DFT results

When the (100) surface of ScAgSe2 in P212121 (9.9 Å film) is calculated with DFT-HSE06, the calculated smallest direct gap is 1.859 eV.

When the (11-20) face of AuCuGa2O4 in P-6m2 (7.5 Å thick layer) is calculated with DFT-HSE06, the calculated smallest direct gap is 1.351 eV.

When the (010) face of GaAl2PSb2 in Cm (10.5 Å thick layer) is calculated with r²SCAN+D3(BJ)-ATM, the calculated smallest direct gap is 1.258 eV.

When the (11-20) face of AlSiCN in P3m1 (7.7 Å thick layer) is calculated with WC, the calculated smallest direct gap is 2.120 eV.

When the (100) face of SrGeV2O8 in C2/m (4.2 Å thick layer) is calculated with DFT-PBEsol, the calculated smallest direct gap is 1.236 eV.

When half-Heusler HfPtPb is calculated with HISS, the calculated smallest direct gap is 1.579 eV and the hole mass (harmonic mean over directions) is 0.247 m_e.

We ran DFT-r2SCAN on the (100) face of CsKPdH4 in I-4m2 (15.2 Å thick layer) and found that its calculated smallest direct gap is 2.916 eV.

When a (110) thin film of Tl5BiTe4 (around 9 Å in thickness, indices relative to the ordered structure's axes, outermost Tl exchanged for Rb) is calculated with HSE12s, the calculated smallest direct gap is 1.388 eV.